Ag2TaV2S6 (P-1)
functional: r²SCAN shifted to the HSE06 gap
n_∞: 3.37
clamped-ion dielectric permittivity ε(∞): 11.3
589 nm refractive index: 3.38
zero-frequency electronic birefringence Δn(0): 0.514
birefringence (λ = 589 nm): 1.178
E_onset (direct absorption, α = 1/μm): 1.28 eV

LuMnF5 (C2/c)
functional: r²SCAN+U shifted to the HSE06 gap
n_∞: 1.47
clamped-ion dielectric permittivity ε(∞): 2.15
589 nm refractive index: 1.48
zero-frequency electronic birefringence Δn(0): 0.021
birefringence (λ = 589 nm): 0.022
V-number: 78

La2SiO4Se (Pbcm)
functional: r²SCAN shifted to the HSE06 gap
n_∞: 2.14
clamped-ion dielectric permittivity ε(∞): 4.59
589 nm refractive index: 2.21
zero-frequency electronic birefringence Δn(0): 0.053
birefringence (λ = 589 nm): 0.048
V-number: 21

RhI2Cl (C2/m)
functional: r²SCAN+rVV10 shifted to the HSE06 gap
n_∞: 2.63
clamped-ion dielectric permittivity ε(∞): 6.92
589 nm refractive index: 3.04
zero-frequency electronic birefringence Δn(0): 0.413
birefringence (λ = 589 nm): 0.650
E_onset (direct absorption, α = 1/μm): 2.29 eV

CoFeSbO6 (P-31c)
functional: r²SCAN+U shifted to the HSE06 gap
n_∞: 2.54
clamped-ion dielectric permittivity ε(∞): 6.48
589 nm refractive index: 2.96
zero-frequency electronic birefringence Δn(0): 0.119
birefringence (λ = 589 nm): 0.058
E_onset (direct absorption, α = 1/μm): 1.99 eV

Ba5Cr5O14 (C2/m)
functional: r²SCAN+U shifted to the HSE06 gap
n_∞: 2.08
clamped-ion dielectric permittivity ε(∞): 4.34
589 nm refractive index: 2.33
zero-frequency electronic birefringence Δn(0): 0.181
birefringence (λ = 589 nm): 0.644
E_onset (direct absorption, α = 1/μm): 2.00 eV

ZrSnGe2O7 (C2)
functional: r²SCAN shifted to the HSE06 gap
n_∞: 2.00
clamped-ion dielectric permittivity ε(∞): 4.02
589 nm refractive index: 2.06
zero-frequency electronic birefringence Δn(0): 0.070
birefringence (λ = 589 nm): 0.077
V-number: 24

C21H16ClNO (P-1)
functional: r²SCAN+rVV10 shifted to the HSE06 gap
n_∞: 1.86
clamped-ion dielectric permittivity ε(∞): 3.47
589 nm refractive index: 1.96
zero-frequency electronic birefringence Δn(0): 0.332
birefringence (λ = 589 nm): 0.453
V-number: 10